| Compound | Symmetry | Functional | Calculated band gap [eV] |
|---|---|---|---|
| Li4PtCdPb2 | P-4m2 | HSE06 | 0.00 |
| Li2ClF | P4/nmm | r²SCAN | 7.39 |
| Ra2YUO6 | I4/m | HSE06 | 4.05 |
| YCo3O6 | C2/m | GW (G0W0@r2SCAN) | 2.69 |
| SrMgCdBr6 | P-31c | HSE06 | 4.69 |
| Fe2Co4Ge2C | I4/mmm | HSE06 | 0.00 |
| Na3LuCl6 | R-3 | HSE06 | 6.94 |
| MgZn3W4O16 | P2 | GW (G0W0@r2SCAN) | 4.75 |